Calculated properties

[r²SCAN ΔSCF on r²SCAN+rVV10 geometries] Mo(110)-(2×1)-O (θ = 1/2, 3-fold hollow sites), C atom (bonded to O and Ru, and to 2 Mo of the surface) of intact adsorbed tricarbonyl(2,3-dimethylbutadiene)ruthenium, 0.89 nm⁻² coverage (remark: its lab check passed, but had no case like this; at best metastable, as a reacted form is lower): binding energy Eb of the carbon 1s level with respect to the Fermi energy after calibration to one experimental line = 284.68 eV
[HSE06 ΔSCF on r²SCAN+rVV10 geometries] SiO2 (amorphous, Si-CH3 coverage 4.1 nm⁻²), C atom (bonded to 3 H and C; C-C 1.50 Å) of intact adsorbed AlMe2(OiPr), 0.69 nm⁻² coverage (remark: its lab check passed, but had no case like this; one small patch, and a learned potential made the glass): C 1s XPS binding energy referred to the vacuum level of the surface before adsorption and calibrated to a single measured peak = 289.44 eV
[r²SCAN ΔSCF on r²SCAN+rVV10 geometries] bare monoclinic HfO2(001), C atom (bonded to 2 C and O) of intact adsorbed acetylacetone (enol), coverage 0.95 per nm² (remark: its lab check passed, but had no case like this; the surface is metastable, as it has a lower form; at best metastable, as a reacted form is lower; a bond of the surface opens): C 1s XPS binding energy referred to the vacuum level of the surface before adsorption and calibrated to a single measured peak = 291.83 eV
[PBEsol ΔSCF on r²SCAN+rVV10 geometries] bare α-Al2O3(0001), C atom (in CH3; bonded to 3 H, and to Al of the surface) of reacted ZnMe2 (split into CH3Zn (on O) and CH3 (on Al)), coverage 0.73 per nm² (remark: its lab check passed, but had no case like this; other products may be lower): C 1s XPS binding energy referred to the vacuum level of the surface before adsorption and calibrated to a single measured peak = 287.60 eV
[PBEsol ΔSCF on r²SCAN+rVV10 geometries] uncovered (0001) face of ruthenium, C atom (bonded to 3 H and Si; one of 3 alike) of intact adsorbed SiMe3F, 0.99 nm⁻² coverage (remark: its lab check passed, but had no case like this; at best metastable, as a reacted form is lower): binding energy Eb of the carbon 1s level with respect to the Fermi energy after calibration to one experimental line = 283.98 eV